Relaxed structures from a DFT study of Zn on Hf's site near the interface of amorphous HfO2 on amorphous InGaZn4O7

They can include metastable forms and reference structures, such as a clean host or a free molecule. Learned potentials proposed many of the starting structures, and made any amorphous part.

A periodic cell (Ga11Hf39In11O157Zn45, charge +3, net moment 1 μB), relaxed in r2SCAN:
263
Lattice="11 0 0 0 11 0 0 0 26.5684" pbc="T T T"
O 4.449 8.569 0.112
In 1.182 2.711 0.636
O 10.95 7.22 0.65
O 2.986 6.49 0.658
O 9.698 9.573 0.918
O 6.757 9.012 0.987
Zn 0.129 10.871 1.024
O 1.901 10.02 1.099
Zn 7.342 7.161 1.176
O 6.164 5.606 1.338
Zn 5.899 1.779 1.423
Zn 2.894 8.424 1.424
O 5.13 0.004 1.484
O 1.38 4.581 1.479
In 7.973 10.555 1.649
O 10.741 1.638 1.946
Zn 3.256 0.185 1.994
Zn 4.414 6.058 2.025
O 7.713 1.491 2.338
O 2.492 1.955 2.262
Zn 10.133 8.002 2.259
O 5.313 3.296 2.429
Zn 5.485 9.216 2.574
O 8.835 4.179 2.678
Zn 6.859 4.383 2.729
Ga 9.222 2.415 2.78
O 8.392 7.324 2.833
O 4.183 7.859 2.875
Zn 1.441 5.23 3.242
Zn 0.939 1.898 3.598
In 3.65 3.222 3.614
O 3.439 5.454 3.638
O 7.002 10.018 3.617
O 0.078 6.541 3.688
O 10.248 9.224 3.941
O 3.912 10.672 3.892
In 8.994 5.758 4.141
Zn 5.715 0.313 4.363
O 1.677 3.543 4.41
O 9.922 1.927 4.49
Zn 8.169 8.769 4.53
O 7.023 4.934 4.621
Ga 3.573 7.082 4.632
O 2.157 8.405 4.558
Zn 10.133 0.001 4.724
Ga 0.38 7.989 4.799
O 1.25 0.378 5.026
O 4.97 2.141 4.967
Ga 2.713 10.099 5.106
Zn 6.3 3.426 5.496
O 8.227 7.241 5.705
O 5.016 7.449 5.715
Zn 1.012 4.721 5.895
O 10.007 5.002 5.87
Zn 9.525 3.109 6.09
Zn 6.48 6.203 6.107
O 8.852 10.435 6.084
O 2.348 6.136 6.262
O 5.957 10.921 6.368
Ga 1.169 1.415 6.585
O 0.061 7.973 6.6
Zn 4.639 1.403 6.734
O 7.726 2.475 6.72
Zn 5.332 9.051 6.748
O 3.277 9.584 6.83
Ga 7.649 0.561 6.909
O 0.427 3.041 6.916
O 5.328 4.563 6.907
In 9.432 6.601 7.34
Zn 10.15 9.609 7.342
O 2.828 1.215 7.378
Zn 3.671 5.335 7.481
Zn 1.951 7.689 7.556
O 0.125 0.313 7.662
O 7.602 5.575 8.021
In 6.573 3.704 8.431
O 6.323 8.399 8.373
Ga 2.646 10.52 8.407
O 5.206 2.075 8.501
O 7.694 0.318 8.726
Zn 0.617 3.921 8.706
O 10.682 5.62 8.738
O 3.479 6.938 8.849
O 9.384 8.439 8.753
O 2.58 4.196 8.916
O 1.496 9.119 8.851
Zn 3.304 2.406 9.192
Ga 0.217 0.958 9.393
Zn 4.603 8.41 9.445
Zn 5.753 0.569 9.559
In 6.698 6.519 9.642
O 4.18 10.308 9.564
O 2.023 0.826 9.805
O 10.638 2.62 9.791
In 7.708 9.394 9.796
O 5.329 4.939 10.088
In 10.941 8.96 10.265
Zn 8.268 1.389 10.406
O 7.346 3.145 10.426
O 10.115 10.9 10.37
In 3.281 5.571 10.455
Ga 10.27 5.945 10.47
O 8.416 6.158 10.894
O 5.991 8.072 10.9
O 6.889 0.022 11.066
O 4.042 2.122 11.072
O 0.516 7.149 11.097
In 3.286 0.016 11.45
Zn 5.559 3.386 11.385
O 8.931 8.911 11.519
Zn 8.412 4.293 11.622
Zn 10.76 2.634 11.744
O 10.415 4.565 11.713
O 1.591 9.827 11.95
O 2.291 4.657 12.115
O 3.694 6.935 12.148
Zn 2.027 7.972 12.189
Zn 9.474 10.648 12.246
O 9.088 1.602 12.282
Zn 2.687 2.745 12.314
Zn 8.307 7.407 12.533
Ga 5.142 8.005 12.623
O 4.687 9.863 12.655
O 1.031 1.829 12.942
Zn 6.439 10.801 12.909
Zn 0.553 5.457 13.062
O 5.161 4.044 13.221
O 6.559 7.071 13.434
O 3.665 0.922 13.507
O 8.196 4.116 13.564
Zn 3.511 5.164 13.625
Zn 1.079 10.844 13.691
O 6.539 1.627 13.769
Ga 8.278 2.282 13.836
O 1.365 7.125 13.808
O 9.544 6.639 13.871
O 10.215 9.993 13.93
Zn 6.522 5.137 13.964
O 3.003 3.069 14.319
Zn 10.696 8.121 14.302
O 7.15 9.614 14.311
O 10.95 4.237 14.617
Hf 4.877 2.293 14.738
O 4.532 8.194 14.714
Zn 4.139 10.238 14.676
O 2.242 9.74 14.907
Hf 1.138 2.654 14.967
O 9.309 1.526 15.163
Hf 9.301 5.223 15.315
Hf 2.584 7.705 15.407
Hf 8.723 10.354 15.369
O 3.103 5.733 15.47
Hf 6.563 7.846 15.526
O 0.941 0.83 15.598
O 7.308 5.907 15.634
O 4.783 0.666 15.998
O 5.13 3.747 16.11
O 0.594 8.109 16.124
O 8.566 8.36 16.096
O 8.188 3.746 16.229
O 7.5 0.493 16.512
O 1.903 3.302 16.738
O 10.153 10.145 16.834
Hf 1.333 10.251 16.864
O 5.407 6.538 17.023
O 5.912 9.088 17.002
O 9.897 5.946 17.123
Hf 8.729 2.063 17.196
Hf 3.443 4.637 17.207
O 2.92 8.708 17.186
Hf 6.653 4.736 17.432
Hf 10.141 7.938 17.517
Hf 5.855 0.062 17.675
O 2.035 0.66 18.05
O 10.262 3.34 18.02
O 10.231 0.896 18.188
Hf 4.516 7.9 18.187
O 7.314 2.888 18.379
O 3.015 6.225 18.42
Hf 1.038 2.288 18.482
O 4.973 4.296 18.578
O 0.439 9.262 18.601
O 7.769 5.832 18.806
O 8.777 8.575 18.939
O 7.551 0.287 18.976
O 4.76 9.843 18.968
O 2.476 3.734 19.091
O 5.107 1.455 19.195
Hf 9.692 5.02 19.224
O 0.269 6.753 19.356
Hf 9.359 10.513 19.581
O 5.639 7.364 19.851
Hf 4.231 3.164 20.13
Hf 1.875 5.545 20.149
Hf 7.304 1.986 20.33
Hf 7.694 7.527 20.275
O 0.736 1.795 20.434
O 8.783 3.611 20.429
O 0.216 4.345 20.422
Hf 1.123 8.67 20.356
O 2.462 10.195 20.607
Hf 4.406 10.933 20.566
O 9.101 1.137 20.766
O 2.732 7.43 20.845
O 9.058 6.308 21.033
O 10.928 10.223 20.984
O 5.965 3.391 21.099
O 3.36 1.603 21.215
O 8.41 9.496 21.287
O 6.245 0.477 21.386
O 3.351 4.681 21.372
Hf 10.235 2.701 21.537
Hf 4.745 7.352 21.722
Hf 1.611 0.578 21.87
O 4.792 9.402 21.883
O 0.063 7.973 22.091
O 6.794 7.92 22.16
O 1.253 5.792 22.431
O 5.836 5.835 22.619
Hf 6.691 9.972 22.65
O 7.837 2.481 22.734
Hf 10.066 6.219 22.779
Hf 10.005 9.825 22.838
O 10.749 0.858 22.864
O 1.102 2.99 22.933
Hf 6.436 3.975 23.004
O 10.195 4.146 23.053
O 1.631 9.693 23.103
Hf 2.555 4.305 23.29
O 3.702 7.381 23.442
O 4.473 3.385 23.462
Hf 1.69 7.642 23.451
O 8.339 10.705 23.645
O 2.539 0.908 23.74
O 9.021 7.939 23.668
O 8.252 5.288 23.776
O 5.799 0.51 24.129
Hf 7.115 7.032 24.138
Zn 0.174 1.948 24.47
O 6.188 8.855 24.502
Hf 7.776 1.405 24.608
Hf 4.204 1.699 24.634
O 0.071 6.768 24.637
O 2.498 5.636 24.828
O 10.752 9.708 24.811
O 6.758 3.262 24.999
Zn 9.394 4.117 24.962
Hf 1.901 10.382 25.127
O 9.419 2.211 25.247
O 5.644 6.038 25.247
O 2.579 2.994 25.269
O 2.162 8.339 25.313
Hf 3.964 7.098 25.493
Hf 9.882 8.149 25.744
O 3.766 10.986 25.736
O 0.095 4.166 25.88
O 0.906 0.953 26.029
O 8.163 7.154 25.958
Hf 5.627 10.107 26.085
O 7.255 0.41 26.338
O 5.033 2.637 26.339
Zn 5.893 4.436 26.366
Hf 1.125 5.795 26.436

A periodic cell (Ga11Hf39In11O157Zn45, charge -1, net moment 1 μB), relaxed in r2SCAN:
263
Lattice="11 0 0 0 11 0 0 0 26.5684" pbc="T T T"
O 4.383 8.573 0.166
In 2.429 2.548 0.547
O 10.929 7.119 0.611
O 2.926 6.439 0.666
O 9.71 9.51 0.906
O 6.768 8.991 0.957
Zn 7.33 7.102 1.138
Zn 0.244 10.767 1.169
O 1.468 4.277 1.272
O 6.176 5.508 1.271
Zn 5.787 1.735 1.448
Zn 2.876 8.275 1.556
In 8 10.551 1.625
O 5.105 10.929 1.561
O 1.849 9.823 1.682
Zn 4.447 5.95 2.003
Zn 10.135 7.947 2.24
Zn 3.299 10.931 2.285
O 10.535 1.091 2.41
O 5.291 3.291 2.441
O 7.592 1.419 2.47
O 2.665 1.786 2.467
Zn 5.58 9.083 2.607
O 8.877 4.03 2.71
Zn 6.908 4.305 2.677
O 8.425 7.176 2.75
O 4.283 7.724 2.902
Ga 9.15 2.254 2.988
Zn 1.451 5.054 3.047
Zn 0.959 1.826 3.529
O 3.419 5.362 3.589
O 0.158 6.411 3.625
O 7.089 9.911 3.604
In 3.73 3.187 3.781
O 10.276 9.095 3.938
In 9.029 5.678 4.111
O 4.065 10.525 4.081
Zn 5.872 0.272 4.347
O 1.649 3.475 4.34
O 7.048 4.88 4.585
Ga 3.596 6.965 4.649
O 2.217 8.326 4.553
Zn 8.27 8.783 4.633
Zn 10.21 10.958 4.606
O 9.812 1.896 4.718
Ga 0.446 7.872 4.745
O 1.293 0.297 5.034
O 5.077 2.074 4.998
Ga 2.739 10.006 5.179
Zn 6.411 3.369 5.521
O 8.279 7.18 5.676
O 5.052 7.361 5.71
Zn 1.047 4.689 5.825
O 10.052 4.985 5.871
O 8.924 10.353 6.047
Zn 6.535 6.141 6.094
Zn 9.567 3.114 6.217
O 2.419 6.072 6.202
O 6.048 10.856 6.358
Ga 1.187 1.375 6.566
O 0.14 7.911 6.561
Zn 4.698 1.296 6.742
Zn 5.384 8.992 6.687
O 7.756 2.436 6.801
Ga 7.744 0.499 6.902
O 0.528 3.039 6.918
O 5.36 4.503 6.888
O 3.3 9.457 6.891
O 2.861 1.115 7.333
In 9.488 6.583 7.325
Zn 10.265 9.573 7.327
Zn 3.71 5.291 7.478
Zn 2.014 7.684 7.531
O 0.088 0.349 7.655
O 7.657 5.515 7.964
O 6.367 8.354 8.303
In 6.595 3.642 8.427
Ga 2.678 10.486 8.442
O 5.216 2.014 8.498
O 7.734 0.273 8.723
Zn 0.679 3.917 8.702
O 10.728 5.604 8.735
O 9.435 8.418 8.724
O 3.481 6.918 8.819
O 1.447 9.136 8.811
O 2.636 4.169 8.894
Zn 3.334 2.373 9.196
Ga 0.25 0.964 9.394
Zn 4.647 8.379 9.377
Zn 5.774 0.529 9.578
In 6.747 6.467 9.572
O 4.202 10.268 9.583
O 2.058 0.818 9.796
O 10.678 2.633 9.784
In 7.731 9.352 9.758
O 5.353 4.92 10.053
In 10.957 8.973 10.293
Zn 8.282 1.371 10.399
O 7.367 3.131 10.425
In 3.303 5.546 10.447
O 10.135 10.922 10.376
Ga 10.301 5.946 10.46
O 6.061 8.024 10.805
O 8.444 6.157 10.869
O 6.919 0.004 11.075
O 4.066 2.133 11.062
O 0.542 7.148 11.096
Zn 5.574 3.383 11.381
In 3.347 0.025 11.518
O 8.951 8.899 11.48
Zn 8.424 4.299 11.61
Zn 10.765 2.647 11.738
O 10.422 4.578 11.717
O 1.609 9.838 11.932
O 2.284 4.655 12.089
O 3.719 6.924 12.106
Zn 2.078 7.993 12.173
Zn 9.421 10.659 12.223
O 9.081 1.628 12.283
Zn 2.722 2.724 12.364
Zn 8.319 7.414 12.522
Ga 5.191 7.98 12.49
O 4.72 9.757 12.582
O 1.02 1.854 12.943
Zn 6.376 10.82 12.918
Zn 0.583 5.483 13.045
O 5.15 4.053 13.2
O 6.547 7.087 13.395
O 3.725 0.944 13.492
O 8.184 4.15 13.546
Zn 3.479 5.155 13.648
Zn 1.059 10.897 13.672
O 6.525 1.65 13.78
Ga 8.252 2.315 13.832
O 1.392 7.158 13.784
O 9.533 6.705 13.894
O 10.212 10.004 13.862
Zn 6.494 5.147 13.954
O 2.952 3.236 14.349
Zn 10.747 8.157 14.322
O 7.157 9.637 14.28
O 10.925 4.307 14.609
Zn 4.086 10.282 14.602
Hf 4.791 2.269 14.684
O 4.504 8.252 14.779
O 2.181 9.767 14.908
Hf 1.131 2.732 14.955
O 9.279 1.56 15.16
Hf 9.27 5.273 15.32
Hf 8.743 10.387 15.344
Hf 2.57 7.743 15.429
O 3.083 5.789 15.495
Hf 6.503 7.897 15.496
O 0.951 0.898 15.58
O 7.26 5.952 15.596
O 4.777 0.729 16.048
O 5.066 3.785 16.099
O 8.455 8.407 16.114
O 8.129 3.796 16.196
O 0.631 7.987 16.171
O 7.54 0.476 16.567
O 10.241 10.048 16.603
O 1.845 3.355 16.746
Hf 1.296 10.309 16.845
O 5.382 6.577 17.02
O 5.894 9.13 17.009
O 9.807 6.077 17.104
Hf 8.714 2.117 17.205
Hf 3.402 4.656 17.187
O 2.886 8.771 17.227
Hf 6.596 4.754 17.383
Hf 10.045 8.104 17.438
Hf 5.863 0.109 17.67
O 10.226 3.533 17.874
O 1.942 0.734 18.035
Hf 4.503 7.952 18.167
O 10.117 1.062 18.274
O 7.246 2.903 18.344
Hf 0.899 2.343 18.454
O 3.011 6.262 18.454
O 4.935 4.332 18.568
O 0.287 9.433 18.659
O 7.711 5.888 18.764
O 8.743 8.682 18.961
O 4.768 9.882 18.971
O 7.531 0.345 19.063
O 2.435 3.768 19.07
Hf 9.649 5.134 19.098
O 5.107 1.482 19.204
O 0.279 6.84 19.368
Hf 9.38 10.67 19.603
O 5.59 7.42 19.862
Hf 4.187 3.195 20.087
Hf 1.856 5.574 20.126
O 8.722 3.664 20.298
O 0.178 4.38 20.287
Hf 7.655 7.598 20.265
O 0.633 1.765 20.371
Hf 7.273 2.039 20.363
Hf 1.026 8.699 20.352
O 2.439 10.184 20.574
Hf 4.405 10.957 20.558
O 9.062 1.186 20.943
O 2.633 7.459 20.928
O 9 6.345 20.994
O 3.314 1.606 21.105
O 5.896 3.433 21.101
O 10.865 10.32 21.119
O 8.351 9.482 21.321
O 6.201 0.514 21.43
Hf 10.187 2.886 21.424
O 3.253 4.637 21.377
Hf 4.683 7.391 21.726
Hf 1.62 0.617 21.769
O 4.769 9.438 21.891
O 10.975 7.913 22.012
O 6.735 7.921 22.192
O 1.194 5.752 22.428
O 1.227 2.708 22.551
O 5.662 5.866 22.635
O 7.716 2.536 22.726
Hf 6.656 9.993 22.674
Hf 9.978 6.161 22.757
O 10.115 4.204 22.918
Hf 9.906 9.633 22.861
Hf 6.341 4.019 23.03
O 1.34 9.706 23.043
O 0.245 1.777 23.138
Hf 2.456 4.258 23.337
Hf 1.633 7.617 23.385
O 4.355 3.412 23.456
O 3.655 7.484 23.462
O 2.711 0.699 23.569
O 8.353 10.798 23.59
O 8.048 5.346 23.72
O 8.952 7.97 23.664
O 5.732 0.514 24.161
Hf 6.993 7.053 24.171
O 6.155 8.921 24.537
Hf 7.672 1.465 24.594
Hf 4.151 1.719 24.606
O 0.041 6.87 24.566
Zn 9.171 4.063 24.711
O 2.409 5.703 24.785
O 10.63 9.815 24.835
O 2.256 2.97 24.986
O 6.576 3.231 24.967
Hf 1.825 10.447 24.975
Zn 0.226 2.366 25.239
O 9.315 2.197 25.277
O 5.53 6.074 25.277
O 2.119 8.466 25.251
Hf 3.856 7.147 25.517
O 10.847 4.307 25.64
O 3.659 0.005 25.781
Hf 9.867 8.16 25.762
O 8.149 7.16 25.922
Hf 5.535 10.133 26.143
O 1.072 0.909 26.294
Zn 5.7 4.313 26.34
O 7.141 0.486 26.385
Hf 1.029 5.646 26.383
O 4.479 2.613 26.477

A periodic cell (Ga11Hf39In11O157Zn45), relaxed in r2SCAN:
263
Lattice="11 0 0 0 11 0 0 0 26.5684" pbc="T T T"
O 7.05 0.466 0.046
Zn 5.3 4.128 0.031
O 4.393 8.454 0.167
O 2.91 6.38 0.558
O 10.915 6.987 0.564
In 1.671 2.551 0.652
O 9.767 9.45 0.88
O 6.757 8.899 0.982
Zn 7.317 7.014 1.131
Zn 0.193 10.807 1.058
O 6.066 5.521 1.298
O 1.227 4.439 1.449
Zn 2.78 8.305 1.356
Zn 6.134 1.465 1.603
O 1.799 9.869 1.628
O 5.071 10.83 1.644
In 8.057 10.32 1.72
O 10.894 1.558 1.988
Zn 4.368 6.086 1.951
O 5.406 3.13 2.104
Zn 10.2 7.817 2.194
Zn 3.246 10.979 2.258
O 2.637 1.825 2.433
O 7.896 1.212 2.572
Zn 6.902 4.298 2.599
Zn 5.488 9.038 2.583
O 8.853 4.029 2.685
O 8.437 7.171 2.748
Ga 9.362 2.293 2.766
O 4.11 7.779 2.893
Zn 1.466 5.098 3.186
Zn 1.021 1.837 3.642
In 3.814 3.168 3.559
O 3.497 5.335 3.564
O 7.006 9.801 3.637
O 0.126 6.462 3.65
O 10.22 9.127 3.924
In 9.018 5.646 4.098
O 3.974 10.596 4.109
Zn 5.809 0.169 4.372
O 1.782 3.485 4.414
O 10.036 1.861 4.527
O 7.005 4.865 4.51
Ga 3.569 6.97 4.636
O 2.168 8.32 4.626
Zn 8.247 8.693 4.593
Zn 10.184 10.92 4.725
Ga 0.388 7.917 4.765
O 5.116 2.093 4.881
O 1.261 0.254 5.08
Ga 2.715 9.991 5.213
Zn 6.446 3.352 5.493
O 8.261 7.119 5.678
O 5.045 7.374 5.674
O 10.059 4.931 5.833
Zn 1.082 4.651 5.861
Zn 6.502 6.122 6.036
Zn 9.613 3.034 6.096
O 8.897 10.338 6.089
O 2.428 6.068 6.207
O 6.013 10.861 6.367
Ga 1.199 1.349 6.599
O 0.09 7.899 6.578
Zn 4.682 1.35 6.658
O 7.804 2.401 6.709
Zn 5.364 8.975 6.721
Ga 7.708 0.482 6.919
O 0.512 3.004 6.918
O 5.39 4.501 6.86
O 3.306 9.437 6.914
O 2.882 1.103 7.328
In 9.483 6.537 7.322
Zn 10.243 9.555 7.387
Zn 3.734 5.286 7.465
Zn 2.013 7.675 7.53
O 0.076 0.335 7.672
O 7.671 5.487 7.988
O 6.364 8.342 8.315
O 5.244 2.013 8.436
In 6.6 3.648 8.425
Ga 2.691 10.464 8.456
O 7.719 0.268 8.733
Zn 0.686 3.89 8.707
O 10.739 5.579 8.719
O 3.499 6.905 8.813
O 9.412 8.385 8.753
O 1.431 9.126 8.799
O 2.652 4.151 8.861
Zn 3.353 2.357 9.178
Ga 0.257 0.941 9.414
Zn 4.659 8.357 9.426
Zn 5.768 0.549 9.582
In 6.776 6.466 9.587
O 4.217 10.253 9.585
O 2.071 0.799 9.784
O 10.703 2.614 9.794
In 7.724 9.349 9.796
O 5.378 4.899 10.016
In 10.963 8.96 10.318
Zn 8.296 1.343 10.434
O 7.39 3.11 10.401
In 3.323 5.526 10.431
O 10.129 10.907 10.386
Ga 10.319 5.929 10.45
O 6.087 8.005 10.828
O 8.468 6.136 10.866
O 4.112 2.102 11.017
O 0.569 7.127 11.068
O 6.912 10.998 11.08
Zn 5.606 3.365 11.373
O 8.967 8.893 11.498
In 3.367 10.997 11.522
Zn 8.448 4.275 11.61
O 10.449 4.56 11.701
Zn 10.791 2.633 11.755
O 1.617 9.81 11.899
O 2.324 4.611 12.052
O 3.745 6.919 12.056
Zn 2.095 7.971 12.175
O 9.106 1.605 12.3
Zn 9.453 10.638 12.27
Zn 2.77 2.68 12.361
Zn 8.348 7.4 12.537
Ga 5.203 7.96 12.553
O 4.753 9.746 12.568
O 1.06 1.817 12.918
Zn 6.413 10.796 12.946
Zn 0.59 5.458 13.051
O 5.176 4.033 13.17
O 6.592 7.063 13.399
O 3.764 0.934 13.459
O 8.195 4.117 13.528
Zn 3.497 5.12 13.613
Zn 1.077 10.86 13.677
O 6.561 1.63 13.787
O 1.434 7.111 13.769
Ga 8.289 2.288 13.868
O 9.581 6.672 13.871
O 10.239 9.961 13.898
Zn 6.512 5.125 13.957
O 2.978 3.205 14.345
O 7.217 9.627 14.302
Zn 10.787 8.112 14.358
O 10.944 4.258 14.582
Zn 4.102 10.259 14.591
Hf 4.826 2.254 14.68
O 4.559 8.22 14.72
O 2.211 9.701 14.855
Hf 1.156 2.69 14.951
O 9.336 1.538 15.186
Hf 9.294 5.242 15.305
O 3.157 5.747 15.437
Hf 2.619 7.697 15.429
Hf 8.804 10.325 15.422
O 1.009 0.844 15.541
Hf 6.556 7.889 15.525
O 7.285 5.933 15.585
O 4.788 0.715 16.034
O 5.116 3.764 16.084
O 8.147 3.767 16.175
O 0.683 7.905 16.165
O 8.499 8.377 16.166
O 7.581 0.459 16.599
O 1.852 3.329 16.736
O 10.323 9.992 16.674
Hf 1.372 10.281 16.849
O 5.443 6.628 17.022
O 5.91 9.152 17.023
Hf 3.429 4.608 17.136
O 9.795 6.028 17.068
Hf 8.759 2.113 17.209
O 2.974 8.811 17.153
Hf 6.638 4.798 17.382
Hf 10.175 8.017 17.526
Hf 5.868 0.12 17.674
O 10.254 3.506 17.888
O 1.946 0.748 18.026
Hf 4.523 7.992 18.178
O 10.128 1.047 18.333
O 2.978 6.263 18.267
O 7.323 2.964 18.369
Hf 0.924 2.352 18.492
O 4.973 4.376 18.554
O 0.55 9.291 18.635
O 7.735 5.914 18.771
O 8.837 8.74 19.007
O 4.756 9.948 18.988
O 7.498 0.388 19.092
O 2.467 3.785 19.059
Hf 9.662 5.106 19.118
O 5.14 1.57 19.222
O 0.159 6.733 19.189
Hf 9.33 10.717 19.672
O 5.646 7.465 19.838
Hf 1.829 5.688 19.954
Hf 4.223 3.284 20.11
Hf 7.285 2.118 20.322
O 0.21 4.401 20.316
Hf 7.688 7.653 20.268
O 0.683 1.839 20.426
O 8.77 3.676 20.423
Hf 1.176 8.927 20.441
Hf 4.433 0.066 20.588
O 2.748 7.573 20.616
O 2.466 10.417 20.618
O 9.002 1.258 21.007
O 9.04 6.405 20.961
O 10.884 10.398 21.056
O 3.392 1.738 21.191
O 5.932 3.432 21.241
O 3.339 4.886 21.232
O 8.348 9.599 21.388
O 6.23 0.607 21.511
Hf 10.288 2.876 21.533
Hf 4.675 7.434 21.674
Hf 1.628 0.821 21.942
O 4.782 9.495 21.877
O 10.983 8.117 22.117
O 6.745 7.946 22.178
O 1.19 5.979 22.262
O 1.31 2.933 22.635
O 5.579 5.889 22.613
Hf 9.972 6.28 22.718
Hf 6.642 10.034 22.707
Hf 9.931 9.968 22.882
O 10.789 0.965 23.048
O 10.191 4.286 23.023
Hf 2.431 4.45 23.02
O 1.7 9.77 23.021
O 7.764 2.701 23.201
Hf 6.155 4.063 23.178
O 3.561 7.5 23.362
O 4.167 3.429 23.455
Hf 1.552 7.73 23.487
O 7.956 5.37 23.591
O 8.952 7.941 23.7
O 2.614 1.025 23.804
O 8.263 10.758 23.802
Hf 7.012 7.053 24.158
O 5.774 0.441 24.297
Zn 8.974 3.971 24.437
O 5.996 8.816 24.545
Zn 0.251 2.109 24.579
O 0.023 6.671 24.608
O 2.461 5.674 24.704
O 10.803 9.589 24.747
Hf 7.578 1.448 24.826
Hf 4.221 1.8 24.774
Hf 1.936 10.437 24.988
O 6.054 2.978 25.139
O 5.539 5.917 25.203
O 2.149 8.415 25.332
Hf 3.921 7.075 25.38
O 0.739 3.71 25.545
O 9.503 1.697 25.581
Hf 9.877 8.049 25.713
O 3.73 10.966 25.819
O 8.121 7.107 25.933
O 8.708 2.894 25.988
O 1.016 0.842 26.1
Hf 5.527 10.037 26.168
O 3.617 2.909 26.312
Hf 1.134 5.55 26.321
